Calculated properties

Compound & Symmetry & Case & Theory & Remark & Surface energy [J/m²] \\
\hline
(10-14) LuTaP₂ surface & P6₃/mmc, #194 & - & r2SCAN meta-GGA & - & 1.72 \\
(20-21) Dy₂PbN surface & P6₃/mmc, #194 & - & r2SCAN meta-GGA & - & 1.12 \\
(101) FePtAl₂ surface & P4/mmm, #123 & - & r2SCAN meta-GGA & - & 1.93 \\
(100) SrCd₂Sb₂ surface & Pnma, #62 & - & r²SCAN+rVV10 & may be polar & 0.63 \\
(11-25) W₂Si₃As₃SeS₃ surface & P-6, #174 & - & r²SCAN+D4 & may be polar & 0.98 \\
(100) ZnGaGeN₃ surface & Cc, #9 & - & r2SCAN meta-GGA & may be polar & 2.08 \\
CuCr2Te4 & Fd-3m & (111) surface & r2SCAN meta-GGA & - & 0.63 \\
CsTaI6 & C2/c & (100) surface & r²SCAN+rVV10 & - & 0.20 \\
(023) pseudobrookite-type Sc₂TiO₅ surface & - & - & r2SCAN meta-GGA & - & 1.05 \\
(111) Sc₃Ru₄Sn surface & P4/mmm, #123 & - & r2SCAN meta-GGA & - & 2.01 \\
iron palladium (FePd) & P4/mmm, #123 & (104) surface & r2SCAN meta-GGA & - & 1.80 \\
AgTiO(AsO₄) & Pna2₁, #33 & (100) surface & r²SCAN+rVV10 & - & 0.91 \\
calcium tellurite (CaTeO₃) & Pnma, #62 & (101) surface & r2SCAN meta-GGA & - & 0.43 \\
Sb2TeS5 & Cmcm & (010) surface & r²SCAN+rVV10 & perhaps lowered by a distortion & 0.14 \\
ZrMo2O8 & C2/c & (22-1) surface & r2SCAN meta-GGA & perhaps lowered by a distortion & 0.64 \\
(102) Sr₂Mn₂BiSbH₂ surface & P4mm, #99 & - & r2SCAN meta-GGA & - & 0.54 \\
copper(I) selenide (Cu₂Se) & P4₃2₁2, #96 & (103) surface & r²SCAN+rVV10 & - & 0.49 \\
(100) Na₂MgMnF₆ surface & P2₁/c, #14 & - & r²SCAN+U & - & 0.67 \\
(10-10) Ba₄Pb₃Ti₄Nb₄O₂₄ surface & P-3m1, #164 & - & r2SCAN meta-GGA & - & 0.96 \\
(0001) ordered PbZr₀.₅Ti₀.₅O₃ surface & R3m, #160 & - & r2SCAN meta-GGA & - & 1.11 \\
(101) RbBa₃O₂ surface & Pmmn, #59 & - & r2SCAN meta-GGA & - & 0.19 \\
(113) CaLaRu surface & P4/mmm, #123 & - & r2SCAN meta-GGA & - & 0.47 \\
(100) MgGaAlGeAs₄ surface & I-4, #82 & - & r2SCAN meta-GGA & - & 1.00 \\
WRe & P4/nmm & (112) surface & r2SCAN meta-GGA & - & 3.42 \\
(103) Ba₂CaMg₂As₂F₄ surface & I4/mmm, #139 & - & r2SCAN meta-GGA & - & 0.59 \\
(0001) NiSiTeO₆ surface & P312, #149 & - & r²SCAN+U & - & 0.92 \\
(51-2) Li₃MgGeP₃ surface & Cm, #8 & - & r2SCAN meta-GGA & - & 0.66 \\
Rb2CdGe & Cmcm & (311) surface & r2SCAN meta-GGA & perhaps lowered by a distortion & 0.38 \\
(110) Ge₅Te₆ surface & Cc, #9 & - & r2SCAN meta-GGA & - & 0.18 \\
(01-12) Bi₂Hg₃O₆ surface & R-3c, #167 & - & r²SCAN+rVV10 & perhaps lowered by a distortion & 0.35 \\
CdZn2As2 & P42/nmc & (112) surface & r²SCAN+rVV10 & - & 0.61 \\
Ca2MgTe3 & R-3m & (01-15) surface & r²SCAN+rVV10 & may be polar & 0.80 \\